Simulation summary

| compound | space group | system | method | remark | result |
|---|---|---|---|---|---|
| beta-Si3N4 | P63/m | Al on Si's site next to C on Si's site, net spin 1 μB at charge 0 and 0 μB at charge -1, in a metastable form at charge -1 | r2SCAN | - | mass-weighted displacement ΔQ between the charge states (0/-1) 1.25 amu^½ Å; largest displacement of an atom between the charge states (0/-1) 0.15 Å |
| Y-doped Σ3(110) twist grain boundary in bcc molybdenum | - | one solute atom per 0.84 nm² | r2SCAN | this method missed its lab check | segregation energy from a substitutional site in bulk Mo (negative if bound) (most stable site) -0.10 eV |
| F-covered monoclinic HfO$_2$($\bar{1}$11), 18.3 F atoms/nm² | - | reaction Hf* + 4 F* + 2 NH3(g) → Hf vacancy + HfF4(NH3)2(g) at a top Hf atom (originally bonded to 6 F; already out on the surface, 6.3 Å from its lattice site), in a rebuilt form of the surface, 1.31 nm² cell | r2SCAN+rVV10 | not checked against measurements; the surface has many rebuilt forms, and lower ones may exist; the surface is metastable, as it has a lower form | overall reaction energy per atom removed 0.55 eV |
| InGaZnO$_4$ in a low-density amorphous state at 5.24 g/cm³ | - | Ga atom (with a share of the trapped electrons; neighbours O at 1.88, 1.90 and 1.91 Å; nearest metal Ga at 2.56 Å; 1.63 Å from the defect) at an O vacancy with one H 2.8 Å away (charge -1; as H on metal; the missing O was bonded to 2 Ga and 2 Zn; the metals nearest to the vacant site are Ga at 1.5 Å, Ga at 1.6 Å, Zn at 2.5 Å, Zn at 2.8 Å and Ga at 3.6 Å) | LAK ΔSCF on r2SCAN geometries | not checked against measurements; a learned potential made the glass; metals trap two of the electrons, and in HSE06 such forms are almost never as stable as charge +1; without the cell's charged background, about 0.2 eV higher per unit of positive charge | core-level Ga 2p binding-energy shift (relative to its element's mean in the defect-free film) -0.39 eV |
| bare tetragonal SrTiO3(001), SrO-ended | - | ordered monolayer of the amine C6H7N (R-NH2 → RNH2*, R = phenyl), 2.2 molecules per nm², 2 per cell | rev-vdW-DF2 | protons moved, so the layer isn't quite the equation's product | mean number of bonds to the surface 2.5 per molecule; mean bond length from the molecule's N to the surface's Sr 2.76 Å; mean bond length from the molecule's C to the surface's Sr 3.17 Å |
| Cu(110) with no preadsorbed species | - | gain peak (mostly the antisymmetric C-H stretch of CH3 bonded to N) in the infrared difference spectrum (after less before, reacting groups only, field normal to the surface, 20 cm-1 line width) of the step SiMe3(NMe2) → SiMe3* + NMe2*, 1.1 nm² cell | r2SCAN+rVV10 | not checked against measurements; the product may have lower forms | infrared intensity gained (per cell, as that of one line of the same height) 35 km/mol |
| beta-Ga$_2$O$_3$ | - | defect pair of a silicon-on-gallium substitution and a magnesium-on-gallium substitution, charge +1, spin 1/2, on the Ga site with 4 O at a mean 1.84 Å and the Ga site with 6 O at a mean 2.00 Å, about C1 symmetry, nucleus: Ga with 6 O at 1.94 to 2.09 Å, 2.09 Å from the atom with the most spin | PBEsol on HSE06 geometries | - | quadrupole coupling eQVzz/h of ⁶⁹Ga 14.0 MHz; net spin on the atom (in its Voronoi cell) -0.005 electrons |
| thermal ALD cycle WCl$_5$ / purge / NH$_3$ / purge for W on W(110) | - | doses: 10 Pa for 2 s then 100 Pa for 10 s, with 5 s purges | a mean-field microkinetic model on RPBE//rev-vdW-DF2 (worse than guessing on published processes) | this model missed its lab check; saturation is unsure, as dense layers rebuild the surface; etching; that may be false, as this functional puts deposition too far uphill; etching may be this functional's error | net W growth per cycle (400 °C) -0.48 atoms/nm² |
| hexagonal La$_2$O$_3$ | - | hafnium-on-lanthanum substitution, net spin 1 μB at charge 0 and 0 μB at charge -1, in a metastable form at charge 0 | HSE06 | one charge is never the lowest (negative U); the host also self-traps holes; such values missed their lab check | emission width at 0 K (hole capture at charge -1) 0.44 eV |
| the reaction Al(C2H5)3* → Al(C2H5)2* + C2H5* on Al/Rh-terminated RhAl(110) precovered with 5.9 Cl per nm² | - | 1.01 nm² cell | rev-vdW-DF2 | the saddle has no imaginary mode on a rigid slab; the layer rearranges into a higher form than its reference, and a lower one may exist | Al-C distance in the transition state (breaking bond) 3.14 Å; net Bader charge on the adsorbate in the transition state 0.58 e; zero-point correction to the forward barrier 0.00 eV |
| amorphous indium-gallium oxide (1:5 In:Ga) | - | O atom (neighbours Ga at 1.81 Å (which has 4 O), Ga at 1.82 Å (4 O), In at 2.13 Å (6 O)), defect-free, quenched sample 4 | LAK ΔSCF on r2SCAN geometries | not checked against measurements; a learned potential made the glass | core-level O 1s binding-energy shift (relative to its element's mean in the defect-free film) -0.09 eV |
| 4H-SiC | P63mc | B on C's site next to interstitial F, 4H polytype, charge -1, spin 1/2, on the quasi-cubic site of C, about Cs symmetry, nucleus: Si with 1 F at 1.88 Å, 3 C at 1.88 to 1.94 Å and 1 B at 2.03 Å, 2.03 Å from the atom with the most spin, mean of 2 alike | HSE06 | this charge is never the stable one; the isotropic part lacks core polarization | isotropic ²⁹Si hyperfine coupling a -64.0 MHz; axial ²⁹Si hyperfine coupling b (A∥ = a + 2b) -12.7 MHz |